crystal & space group & system & functional & result \\
\hline
Ag2Cu2Al & I4mm, tetragonal & -0.8% isotropic strain within the (001) plane & PBEsol & lattice constant a 2.957 Å; lattice constant c 16.14 Å; density 8.701 g/cm³; mean distance to the nearest neighbour 2.568 Å; shortest distance from Ag to its first shell of neighbours 2.655 Å; longest distance from Ag to its first shell of neighbours 3.145 Å \\
ErNi4Ag & F-43m & -1.5% biaxial strain in the (001) plane & r2SCAN & calculated band gap 0.00 eV \\